Computed values

[HSE06] ordered Hf0.5Zr0.5O2 (Pc, No. 7), F-for-O substitution next to a Sc-for-Hf substitution, an ordered alloy, in its lowest form at each charge (remark: the supercell may bias an open shell's anisotropy; not checked against measurements): ΔE^f (q = -1, E_F = E_v, hydrostatic, ΔV/V_0 = -1.5%) = 63 meV, ΔE^f (q = -1, E_F = E_v, hydrostatic, ΔV/V_0 = +1.5%) = -56 meV, ΔE_form (+2% biaxial strain, (001) plane, q = -1, E_F at VBM) = -59 meV, strain-induced shift in formation energy for charge state q = -1 with E_F at the valence band maximum, uniaxial stress along [100], ε = -1% = -29 meV, strain-induced shift in formation energy for charge state q = -1 with E_F at the valence band maximum, uniaxial stress along [100], ε = +1% = 26 meV
[HSE06] m-HfO2, In-for-Hf substitution next to a S-for-O substitution, in its lowest form at each charge (remark: not checked against measurements): ΔE^f (q = +3, E_F = E_v, hydrostatic, ΔV/V_0 = -1.5%) = 255 meV, ΔE^f (q = +3, E_F = E_v, hydrostatic, ΔV/V_0 = +1.5%) = -327 meV, ΔE_form (-2% biaxial strain, (001) plane, q = +3, E_F at VBM) = 120 meV, ΔE_form (+2% biaxial strain, (001) plane, q = +3, E_F at VBM) = -398 meV, strain-induced shift in formation energy for charge state q = +3 with E_F at the valence band maximum, uniaxial stress along [100], ε = -1% = -40 meV, strain-induced shift in formation energy for charge state q = +3 with E_F at the valence band maximum, uniaxial stress along [100], ε = +1% = 21 meV
[HSE06] α-Al2O3 (R-3c), Ca on Al's site next to Zr on Al's site, in its lowest form at each charge (remark: the supercell may bias an open shell's anisotropy; not checked against measurements): ΔE^f (q = -1, E_F = E_v, hydrostatic, ΔV/V_0 = -1.5%) = 614 meV, ΔE^f (q = -1, E_F = E_v, hydrostatic, ΔV/V_0 = +1.5%) = -598 meV, ΔE_form (-2% biaxial strain, (001) plane, q = -1, E_F at VBM) = 1544 meV, ΔE_form (+2% biaxial strain, (001) plane, q = -1, E_F at VBM) = -1692 meV, strain-induced shift in formation energy for the lowest-energy defect orientation, uniaxial stress along [100], -1% strain, q = -1, E_F = E_VBM = 261 meV, strain-induced shift in formation energy for the lowest-energy defect orientation, uniaxial stress along [100], +1% strain, q = -1, E_F = E_VBM = -305 meV
[HSE06] wurtzite GaN, Fe-for-Ga substitution next to a P-for-N substitution, in its lowest form at each charge (remark: not checked against measurements): ΔE^f (q = +1, E_F = E_v, hydrostatic, ΔV/V_0 = -1.5%) = 246 meV, ΔE^f (q = +1, E_F = E_v, hydrostatic, ΔV/V_0 = +1.5%) = -241 meV, ΔE_form (-2% biaxial strain, (001) plane, q = +1, E_F at VBM) = 766 meV, ΔE_form (+2% biaxial strain, (001) plane, q = +1, E_F at VBM) = -594 meV, strain-induced shift in formation energy for the lowest-energy defect orientation, uniaxial stress along [100], -1% strain, q = +1, E_F = E_VBM = 163 meV, strain-induced shift in formation energy for the lowest-energy defect orientation, uniaxial stress along [100], +1% strain, q = +1, E_F = E_VBM = -92 meV
[HSE06] zinc blende AsGa, Zn-for-Ga substitution, in its lowest form at each charge: ΔE^f (q = -1, E_F = E_v, hydrostatic, ΔV/V_0 = -1.5%) = -3 meV, ΔE^f (q = -1, E_F = E_v, hydrostatic, ΔV/V_0 = +1.5%) = 2 meV, ΔE_form (-2% biaxial strain, (001) plane, q = -1, E_F at VBM) = -91 meV, ΔE_form (+2% biaxial strain, (001) plane, q = -1, E_F at VBM) = -139 meV, strain-induced shift in formation energy for charge state q = -1 with E_F at the valence band maximum, uniaxial stress along [110], ε = -1% = -61 meV, strain-induced shift in formation energy for charge state q = -1 with E_F at the valence band maximum, uniaxial stress along [110], ε = +1% = -34 meV